Simulation summary

Crystal & Symmetry & Case & Functional & Result \\
\hline
Na4AlHfSi2O8(PO4) & Cc & - & DFT (r2SCAN) & net magnetization 0.0 Bohr magnetons per atom \\
monoclinic Ba$_2$Cu$_2$S$_3$ & C2/m & - & r²SCAN+rVV10 & cell volume per atom 25 Å³/atom \\
tetragonal KBrF$_4$ & I4/mcm & - & r²SCAN+U & net magnetization 0.0 Bohr magnetons per atom \\
Pd5B2 & C2/c & (100) surface & RPBE & ΔE_H (RPBE) 0.05 eV \\